DFT results

compound  system  method  remark  result
[Fe(H2O)6]³⁺(aq) + S2O3²⁻(aq) ⇌ [Fe(S2O3)(H2O)5]⁺(aq) + H2O  ligand, in any protonation state: thiosulfate  ωB97M-V/SMD//B3LYP-D4 with no outer waters  this method missed its lab check; the method's mean absolute error on like measurements is 8.1 log units  log stability constant (log₁₀ K) at 25 °C 18.4; standard reaction free energy ΔG° at 25 °C -105.1 kJ/mol
the aqueous equilibrium [In(H2O)6]³⁺ + C4H2O4²⁻ ⇌ [In(C4H3O4)(OH)(H2O)4]⁺ + H2O  ligand, in any protonation state: maleate  ωB97M-V/SMD//B3LYP-D4 with 12 explicit outer waters  this method missed its lab check; the method's mean absolute error on like measurements is 1.8 log units  log stability constant (log₁₀ K) at 25 °C 5.8; standard reaction free energy ΔG° at 25 °C -33.3 kJ/mol
the aqueous equilibrium [Fe(H2O)6]³⁺ + C2O4²⁻ ⇌ [Fe(C2O4)(H2O)4]⁺ + 2 H2O  ligand, in any protonation state: oxalate  ωB97M-V/C-PCM//B3LYP-D4 with no outer waters  the same calculation in ωB97M-V/SMD missed its lab check  log stability constant (log₁₀ K) at 25 °C 39.2
aqueous equilibrium [Hf(H2O)8]⁴⁺ + Cl⁻ ⇌ [HfCl(H2O)7]³⁺ + H2O  -  r²SCAN-D4/SMD//B3LYP-D4 with 12 explicit outer waters  the same calculation in ωB97M-V/SMD missed its lab check; the method's mean absolute error on like measurements is 1.9 log units  log stability constant (log₁₀ K) at 25 °C -6.1
reaction of [Cd(H2O)7]²⁺ with C4H4O6²⁻ in water to give [Cd(C4H4O6)(H2O)5] and 2 H2O  ligand, in any protonation state: L-tartrate  ωB97M-V/SMD//B3LYP-D4 with 12 explicit outer waters  this method missed its lab check; the method's mean absolute error on like measurements is 1.8 log units  log stability constant (log₁₀ K) at 25 °C 3.5; standard reaction free energy ΔG° at 25 °C -20.2 kJ/mol
aqueous ligand substitution [HfCl4(H2O)2] + Cl⁻ → [HfCl5(H2O)]⁻ + H2O  -  PBE0-D3(BJ)/SMD//B3LYP-D4 with 12 explicit outer waters  the same calculation in ωB97M-V/SMD missed its lab check; the method's mean absolute error on like measurements is 2.2 log units  log stability constant (log₁₀ K) at 25 °C -3.7
the aqueous equilibrium [HfF3(H2O)5]⁺ + F⁻ ⇌ [HfF4(H2O)2] + 3 H2O  -  ωB97M-V/SMD//B3LYP-D4 with no outer waters  this method missed its lab check; the method's mean absolute error on like measurements is 8.1 log units; a structure keeps a stray imaginary mode  log stability constant (log₁₀ K) at 25 °C 24.1; standard reaction free energy ΔG° at 25 °C -137.4 kJ/mol
the aqueous equilibrium [In(H2O)6]³⁺ + C4H5NO4²⁻ ⇌ [In(C4H5NO4)(H2O)3]⁺ + 3 H2O  ligand, in any protonation state: L-aspartate  PBE0-D3(BJ)/SMD//B3LYP-D4 with 12 explicit outer waters  the same calculation in ωB97M-V/SMD missed its lab check; the method's mean absolute error on like measurements is 2.2 log units  log stability constant (log₁₀ K) at 25 °C 15.0